Within PBEsol on HSE06 geometries, the H<sub>i</sub>-Sc<sub>Zr</sub> associate in monoclinic zirconia (P2<sub>1</sub>/c) (charge -1, spin 1/2, about C1 symmetry, nucleus: Zr with 7 O at 2.13 to 2.26 Å, with the most spin) (remark: hardly checked against measurements for such a metal; this charge is never the stable one; much of the isotropic part may be the PAW potential's error; the isotropic part is numerically unsure by about 3 MHz; the orbital term is left out, and may be large; the isotropic part lacks core polarization) is found to have an isotropic component of the ⁹¹Zr hyperfine tensor of 35.9 MHz. The V<sub>O</sub>-W<sub>Hf</sub> associate in HfZrO<sub>4</sub> (HZO) (Pc) (polar orthorhombic phase, Hf and Zr in alternate (001) planes, charge 0, spin 1, on the O site with 2 Hf and 2 Zr at a mean 2.19 Å, about C1 symmetry, nucleus: Zr with 6 O at 2.07 to 2.21 Å, 3.33 Å from the atom with the most spin) was studied in PBEsol on HSE06 geometries (remark: hardly checked against measurements for such a metal; the isotropic part is numerically unsure by about 3 MHz; the isotropic part lacks core polarization), where its isotropic component of the ⁹¹Zr hyperfine tensor equals 9.69 MHz.